First-principles data

MgZnO$_{2}$ [P3m1], point defect V$_{O}^{0}$ (site 8 of 8), 48-atom cell, from the pure elements by vdW-DF-cx (remark: doubtful: it includes the strain energy of another functional's geometry) → E$_{form}$ 4.34 eV
VAg$_{3}$ [Pm-3m] by DFT-LDA → average DOS within approximately ±0.2 eV of the Fermi level 0.740 states/eV per atom, mean Fermi speed 3.311 10⁵ m/s, degree of spin polarisation around E$_{F}$ 38.37 %, maximum local spin moment 2.814 μ_B
cerium hexaboride [Pm-3m], (1 1 1)-oriented surface, 4.7 Å film by DFT (PBEsol) → specific surface energy 1.89 J/m²
magnesium oxide [Fm-3m], (0 0 1)-oriented surface, 6.4 Å film by vdW-DF → IP 5.18 eV; vs lab value: MgO (Fm-3m): ionisation energy = 6.7 eV (MIES)
Ag$_{2}$AlInTe$_{4}$ [C2] by DFT (PBE) → CBM effective mass 0.06 m_0
YAgTe2 [P-421m], (100) surface, 13.8 Å film by HSE06@PBE → calculated bandgap energy 1.61 eV
NbWS$_{4}$ [Pmmn], point defect V$_{W}^{0}$, 24-atom cell, from the pure elements by PBE+D3(BJ) → E$_{form}$ 5.43 eV
SnGeSSe$_{3}$ [Cm], ultrathin sheet, 1 layer by revPBE+D3(BJ) (remark: doubtful: it includes the strain energy of another functional's geometry) → formation enthalpy -0.20 eV atom⁻¹
MoReS$_{4}$ [Cm], ultrathin sheet, 3 layers by DFT (PBE) → work function φ 4.40 eV
AlTaO4 [I-4m2], (100) surface, 7.6 Å film by DFT-LDA → ⟨d$_{NN}$⟩ 1.853 angstrom, geometric slab thickness excluding atomic radii 6.067 angstrom, shortest interatomic contact 1.791 angstrom
carbon [I4$_{1}$/amd], point defect V$_{C}^{0}$, under -1% of biaxial strain in the (001) plane, 32-atom cell, from the pure elements by MACE-MPA-0 (machine-learned potential) → E$_{form}$ 4.53 eV; vs lab value: C (graphite, P63/mmc): vacancy formation energy = 7 eV (for C)
Li$_{2}$BaMgP$_{2}$O$_{8}$ [P-3] by HSEsol → calculated bandgap energy 7.72 eV
Ta$_{2}$CuAl [Pmmm] by PET-OMAD-S (machine-learned potential) → cell volume per atom 15.4 A^3/atom
RuCuAl$_{4}$ [I422], (1 0 0)-oriented surface, 11.9 Å film by vdW-DF-C09 → average DOS within approximately ±0.2 eV of the Fermi level 0.506 states/eV per atom
defect chalcopyrite zinc indium selenide, point defect Cd$_{In}$ (site 2 of 2), under -1% of biaxial strain in the (001) plane, 1 in 10 by DFT (r2SCAN) → calculated maximum gap around the Fermi energy 1.444 eV, calculated energy gap between occupied and unoccupied states 0.000 eV; vs lab value: undoped ZnIn2Se4 (defect chalcopyrite, I-4): band gap = 1.82 eV (photoelectric)
TaWS$_{3}$Te [P3m1], point defect V$_{Te}^{0}$, 24-atom cell, from the pure elements by r2SCAN+rVV10 → E$_{form}$ 2.13 eV